With r²SCAN, we obtain for β-MgMoO4 (C2/m) a n(Mo 4d) per atom summed over filled states of 3.4, a VBM-referenced center of mass of the occupied Mo 4d partial DOS of -3.75 eV, a n(O 2p) per atom summed over filled states of 4.9 and a VBM-referenced center of mass of the occupied O 2p partial DOS of -2.10 eV.
With r²SCAN+rVV10, we obtain for C$_{13}$H$_{14}$ClN$_{3}$O$_{3}$ (No. 2) a n(N 2p) per atom summed over filled states of 3.4, a VBM-referenced center of mass of the occupied N 2p partial DOS of -4.65 eV, a n(Cl 3p) per atom summed over filled states of 5.0 and a VBM-referenced center of mass of the occupied Cl 3p partial DOS of -3.27 eV.
With r²SCAN, we obtain for Ge$_{3}$Ir$_{2}$Y$_{3}$ (No. 63) a n(Ge 4p) per atom summed over filled states of 3.0 and an occupied Ge 4p band centre relative to E$_{F}$ of -3.16 eV.
Calculations on Ba$_{2}$NRhSb (No. 123) with r²SCAN+rVV10 yield a n(Ba 5p) per atom summed over filled states of 6.0, an occupied Ba 5p band centre relative to E$_{F}$ of -13.37 eV, a n(Rh 4d) per atom summed over filled states of 7.9, an occupied Rh 4d band centre relative to E$_{F}$ of -2.21 eV, a n(Sb 5s) per atom summed over filled states of 1.8 and an occupied Sb 5s band centre relative to E$_{F}$ of -8.39 eV.
With r²SCAN, we obtain for Cs2PtH4F10 (P21/c) a n(Cs 5p) per atom summed over filled states of 6.0, a VBM-referenced center of mass of the occupied Cs 5p partial DOS of -5.10 eV, a n(Pt 5d) per atom summed over filled states of 7.4, a VBM-referenced center of mass of the occupied Pt 5d partial DOS of -3.00 eV, a n(H 1s) per atom summed over filled states of 0.3 and a VBM-referenced center of mass of the occupied H 1s partial DOS of -6.75 eV.
With r²SCAN+rVV10, we obtain for C$_{12}$H$_{34}$Cl$_{6}$O$_{14}$Tb$_{2}$ (No. 2) a n(Tb 5d) per atom summed over filled states of 1.2, a VBM-referenced center of mass of the occupied Tb 5d partial DOS of -2.88 eV, a n(H 1s) per atom summed over filled states of 0.5, a VBM-referenced center of mass of the occupied H 1s partial DOS of -5.25 eV, a n(C 2p) per atom summed over filled states of 2.6 and a VBM-referenced center of mass of the occupied C 2p partial DOS of -4.94 eV.
Calculations on Sc6Rh5Cu (Immm) with r²SCAN yield a n(Sc 3d) per atom summed over filled states of 1.8, an occupied Sc 3d band centre relative to E$_{F}$ of -2.55 eV, a n(Rh 4d) per atom summed over filled states of 8.4, an occupied Rh 4d band centre relative to E$_{F}$ of -2.89 eV, a n(Cu 3d) per atom summed over filled states of 9.7 and an occupied Cu 3d band centre relative to E$_{F}$ of -3.43 eV.
With r²SCAN+U+rVV10, we obtain for Br$_{16}$Ge$_{5}$Mn$_{3}$ (No. 8) a n(Mn 3d) per atom summed over filled states of 5.2, a VBM-referenced center of mass of the occupied Mn 3d partial DOS of -3.64 eV, a n(Ge 4s) per atom summed over filled states of 2.0, a VBM-referenced center of mass of the occupied Ge 4s partial DOS of -6.14 eV, a n(Ge 4p) per atom summed over filled states of 1.7 and a n(Br 4p) per atom summed over filled states of 5.4.
With r²SCAN, we obtain for N$_{8}$Na$_{4}$Pa$_{3}$Ta (No. 166) a n(N 2p) per atom summed over filled states of 4.0 and a VBM-referenced center of mass of the occupied N 2p partial DOS of -2.21 eV.
Calculations on AgBr$_{6}$Na$_{2}$Tl$_{3}$ (No. 12) with r²SCAN+rVV10 yield a n(Tl 6s) per atom summed over filled states of 1.9, a VBM-referenced center of mass of the occupied Tl 6s partial DOS of -4.03 eV, a n(Tl 6p) per atom summed over filled states of 0.8, a n(Ag 4d) per atom summed over filled states of 9.9, a VBM-referenced center of mass of the occupied Ag 4d partial DOS of -2.12 eV and a n(Br 4p) per atom summed over filled states of 5.5.
Calculations on Ba$_{2}$Bi$_{2}$PSc$_{2}$ (No. 139) with r²SCAN+rVV10 yield a n(Ba 5p) per atom summed over filled states of 6.0, an occupied Ba 5p band centre relative to E$_{F}$ of -14.65 eV, a n(Sc 3d) per atom summed over filled states of 1.8, an occupied Sc 3d band centre relative to E$_{F}$ of -2.69 eV, a n(Bi 6s) per atom summed over filled states of 1.8 and an occupied Bi 6s band centre relative to E$_{F}$ of -11.09 eV.
With r²SCAN, we obtain for HfMn$_{2}$S$_{4}$ (No. 91) a n(Mn 3d) per atom summed over filled states of 5.3, a VBM-referenced center of mass of the occupied Mn 3d partial DOS of -2.92 eV, a n(Hf 5d) per atom summed over filled states of 2.5, a n(S 3p) per atom summed over filled states of 4.9 and a VBM-referenced center of mass of the occupied S 3p partial DOS of -3.40 eV.
Calculations on InPdSc$_{2}$ (No. 123) with r²SCAN yield a n(In 5p) per atom summed over filled states of 2.7 and an occupied In 5p band centre relative to E$_{F}$ of -2.48 eV.
With r²SCAN, we obtain for Ga$_{2}$PtSc$_{2}$ (No. 127) a n(Sc 3d) per atom summed over filled states of 1.8, an occupied Sc 3d band centre relative to E$_{F}$ of -1.78 eV, a n(Pt 5d) per atom summed over filled states of 8.9, an occupied Pt 5d band centre relative to E$_{F}$ of -3.43 eV, a n(Ga 4s) per atom summed over filled states of 1.1 and an occupied Ga 4s band centre relative to E$_{F}$ of -6.86 eV.
With r²SCAN+rVV10, we obtain for C$_{13}$H$_{9}$AlBCl$_{6}$N (No. 2) a n(B 2p) per atom summed over filled states of 1.3, a VBM-referenced center of mass of the occupied B 2p partial DOS of -5.61 eV, a n(C 2p) per atom summed over filled states of 2.8, a VBM-referenced center of mass of the occupied C 2p partial DOS of -4.95 eV, a n(Cl 3p) per atom summed over filled states of 5.4 and a VBM-referenced center of mass of the occupied Cl 3p partial DOS of -2.53 eV.
With r²SCAN+U+rVV10, we obtain for Br$_{9}$Cr$_{2}$Cs$_{3}$ (No. 194) a n(Cs 5p) per atom summed over filled states of 6.0, a VBM-referenced center of mass of the occupied Cs 5p partial DOS of -6.56 eV, a n(Cr 3d) per atom summed over filled states of 4.6, a VBM-referenced center of mass of the occupied Cr 3d partial DOS of -2.08 eV, a n(Br 4p) per atom summed over filled states of 5.5 and a VBM-referenced center of mass of the occupied Br 4p partial DOS of -1.54 eV.
With r²SCAN, we obtain for MoPd4 (I4/m) a n(Mo 4d) per atom summed over filled states of 5.0, an occupied Mo 4d band centre relative to E$_{F}$ of -2.78 eV, a n(Pd 4d) per atom summed over filled states of 9.2 and an occupied Pd 4d band centre relative to E$_{F}$ of -3.20 eV.
With r²SCAN+rVV10, we obtain for Hg$_{2}$Se$_{2}$U (No. 12) a n(Hg 5d) per atom summed over filled states of 10, an occupied Hg 5d band centre relative to E$_{F}$ of -6.89 eV, a n(U 6d) per atom summed over filled states of 2.2, a n(U 5f) per atom summed over filled states of 3.0, an occupied U 5f band centre relative to E$_{F}$ of -0.73 eV and a n(Se 4p) per atom summed over filled states of 4.5.
Calculations on Sc2Hf3Zn2 (R3m) with r²SCAN yield a n(Sc 3d) per atom summed over filled states of 1.9, an occupied Sc 3d band centre relative to E$_{F}$ of -1.54 eV, a n(Hf 5d) per atom summed over filled states of 3.3, an occupied Hf 5d band centre relative to E$_{F}$ of -1.76 eV, a n(Zn 3d) per atom summed over filled states of 9.9 and an occupied Zn 3d band centre relative to E$_{F}$ of -7.32 eV.
With r²SCAN, we obtain for YRhPdAu (Pmmm) a n(Au 5d) per atom summed over filled states of 9.6 and an occupied Au 5d band centre relative to E$_{F}$ of -4.60 eV.
With r²SCAN, we obtain for GeN$_{4}$SrY$_{2}$ (No. 63) a n(Y 4d) per atom summed over filled states of 1.6, a VBM-referenced center of mass of the occupied Y 4d partial DOS of -2.19 eV, a n(Ge 4s) per atom summed over filled states of 0.9, a VBM-referenced center of mass of the occupied Ge 4s partial DOS of -10.14 eV, a n(Ge 4p) per atom summed over filled states of 1.3 and a VBM-referenced center of mass of the occupied Ge 4p partial DOS of -3.96 eV.
Calculations on Fe$_{3}$Ga$_{3}$Mn$_{2}$ (No. 47) with r²SCAN yield a n(Ga 4p) per atom summed over filled states of 2.6 and an occupied Ga 4p band centre relative to E$_{F}$ of -4.10 eV.
With r²SCAN+rVV10, we obtain for Cs$_{9}$GaO$_{4}$ (No. 140) a n(O 2p) per atom summed over filled states of 5.3 and an occupied O 2p band centre relative to E$_{F}$ of -2.99 eV.
With r²SCAN, we obtain for LaRhGa2Si (Imm2) a n(Ga 4s) per atom summed over filled states of 1.0, an occupied Ga 4s band centre relative to E$_{F}$ of -7.24 eV, a n(Ga 4p) per atom summed over filled states of 2.2, an occupied Ga 4p band centre relative to E$_{F}$ of -3.57 eV, a n(Si 3p) per atom summed over filled states of 2.8 and an occupied Si 3p band centre relative to E$_{F}$ of -3.46 eV.